Simulation summary

An H atom (of a hydroxyl; nearest O at 0.985 and 1.76 Å; its O has Ga at 1.86 Å (which has 4 O), Zn at 2.04 Å (4 O), Zn at 2.48 Å (5 O)) at interstitial H (charge +1; as a hydroxyl; nearest metals Zn at 2.3 Å, Ga at 2.5 Å, Zn at 2.6 Å, Ga at 2.7 Å and Zn at 3.4 Å) in non-crystalline InGaZnO4 was studied in LAK on r²SCAN geometries (remark: such values missed their lab check, which had only other elements; a learned potential made the glass), where its C_Q(²H) equals 0.227 MHz and its quadrupolar asymmetry parameter ηQ equals 0.07.